{"formula": "Ge₂Sb₂Te₅", "sg": "Cm, No. 8", "case": "(100)-plane biaxial strain: +3.6%, cell clamped out of plane", "xc": "r2SCAN", "nearest-neighbor distance averaged over all atoms [Å]": 2.797, "shortest Te–X distance (X in the first shell) [Å]": 2.682, "longest Te bond length in the first coordination shell [Å]": 3.623}
{"formula": "OsFe₃B₄ (osmium iron boride)", "sg": "Pm, No. 6", "case": "biaxially strained by +1% in the (001) plane", "xc": "PET-OMat-S (machine-learned potential)", "E_strain [meV/atom]": 1.802, "average in-plane stress (tensile positive) [GPa]": 3.356}
{"formula": "GeC₃O₈", "sg": "C2, No. 5", "case": "uniaxial strain ∥ [100]: +3%, transverse dimensions constant", "xc": "CHGNet 0.3.0+D3(BJ) (machine-learned potential)", "E_strain [meV/atom]": 2.994, "tension-positive uniaxial stress [GPa]": 3.293}
{"formula": "HfRuSi (hafnium ruthenium silicide)", "sg": "P-62m, No. 189", "xc": "r2SCAN", "theoretical bandgap [eV]": 0.00}
{"formula": "CoRu₃AgCd₃ intermetallic", "sg": "P4mm, No. 99", "xc": "PBE", "V/N [A^3/atom]": 16.7}
{"formula": "AgCuPdIn intermetallic", "sg": "F-43m, No. 216", "xc": "PBEsol", "minimum optical phonon frequency ω_min at the Γ point (imaginary modes negative) [cm^-1]": 119.5}
{"formula": "Ti₂MnOs intermetallic", "sg": "Fm-3m, No. 225", "xc": "PBE", "minimum optical phonon frequency ω_min at the Γ point (imaginary modes negative) [cm^-1]": 199.9}
{"formula": "MgZnW₂O₈ (magnesium zinc tungsten oxide)", "sg": "P2, No. 3", "xc": "TPSS", "remark": "doubtful: it includes the strain energy of another functional's geometry", "formation energy from the elements [eV per atom]": -2.15}
{"formula": "In₃AlP₃As", "sg": "P3m1, No. 156", "case": "-0.75% uniaxial strain parallel to [0001]", "xc": "GFN1-xTB (tight binding)", "E_strain [meV/atom]": 0.448, "tension-positive uniaxial stress [GPa]": -0.757}
{"formula": "TaCo₃ intermetallic", "sg": "R-3m, No. 166", "case": "at p = 10 GPa", "xc": "PBEsol", "density of states within about 0.4 eV of the Fermi energy [states/eV per atom]": 1.023}
{"formula": "SnGe3Te4", "sg": "Pm", "case": "+2% biaxial strain in the (001) plane", "xc": "rev-vdW-DF2", "theoretical Eg^dir [eV]": 0.452}
{"formula": "spinel CdAl₂O₄", "sg": "Fd-3m, No. 227", "xc": "PBEsol", "minimum optical phonon frequency ω_min at the Γ point (imaginary modes negative) [cm^-1]": 137.0}
{"formula": "InGaAl₃N₅ (indium gallium aluminum nitride)", "sg": "R3m, No. 160", "case": "biaxially strained by -1% in the (0001) plane", "xc": "PBE", "effective mass of electrons [m₀]": 0.23}
{"formula": "Ru₂Pd₃Si₁₀ (ruthenium palladium silicide)", "sg": "I4/mmm, No. 139", "xc": "PET-OMat-S (machine-learned potential)", "modulus of rigidity (Hill average) [GPa]": 11.64, "E_VRH [GPa]": 33.96, "elastic stiffness coefficient c11 [GPa]": 163.3, "elastic stiffness coefficient c12 [GPa]": 117.8, "elastic stiffness coefficient c13 [GPa]": 135.9, "elastic stiffness coefficient c33 [GPa]": 146.5}
{"formula": "ordered InSe₀.₅S₀.₅", "sg": "P-3m1, No. 164", "case": "biaxially strained by -4.5% in the (0001) plane", "xc": "PET-OMAD-S+D3(BJ) (machine-learned potential)", "V/N [A^3/atom]": 24.5}
{"formula": "ScTaB₄ (scandium tantalum boride)", "sg": "Pmmm, No. 47", "case": "(001)-plane biaxial strain: -1.5%, cell clamped out of plane", "xc": "PBE", "density of states within about 0.2 eV of the Fermi energy [states/eV per atom]": 0.112, "E_strain [meV/atom]": 9.115, "average in-plane stress (tensile positive) [GPa]": -10.48}
{"formula": "Ga₃PAs₂", "sg": "P3m1, No. 156", "case": "biaxially strained by -0.75% in the (0001) plane", "xc": "SevenNet-0 (machine-learned potential)", "minimum optical phonon frequency ω_min at the Γ point (imaginary modes negative) [cm^-1]": 58.12}
{"formula": "TiV₂ intermetallic", "sg": "Fd-3m, No. 227", "xc": "PET-OMat-S (machine-learned potential)", "formation energy from the elements [eV per atom]": 0.07}
{"formula": "InGaSeTe", "sg": "Cm", "case": "-0.75% biaxial strain in the (100) plane", "xc": "PBE+D3(BJ)", "V/N [A^3/atom]": 29.2}
{"formula": "B20 NiSi", "xc": "PBE", "cell parameter a [Å]": 4.518, "ρ_calc [g/cm^3]": 6.249, "nearest-neighbor distance averaged over all atoms [Å]": 2.365, "shortest Si–X distance (X in the first shell) [Å]": 2.365, "longest Si bond length in the first coordination shell [Å]": 2.450, "experimental value": "NiSi (Pnma): density = 5.92 g/cm³"}
{"formula": "Li3PS4", "sg": "I-42m", "case": "at 2.5 GPa", "xc": "PBEsol", "reciprocal of the direction-averaged inverse hole effective mass [m₀]": 1.139}
{"formula": "Fe₃In intermetallic", "sg": "Pm-3m, No. 221", "case": "with the lattice vectors of Pt₃In", "xc": "PBEsol", "theoretical bandgap [eV]": 0.00}
{"formula": "BiSbO₃", "sg": "R-3, No. 148", "xc": "HSE06@PBE", "theoretical Eg^dir [eV]": 3.622}
{"formula": "Ba₂ScTaO₆ (barium scandium tantalum oxide)", "sg": "P4/mmm, No. 123", "xc": "LDA", "elastic stiffness coefficient c33 [GPa]": 295.1, "elastic stiffness coefficient c44 [GPa]": 95.82}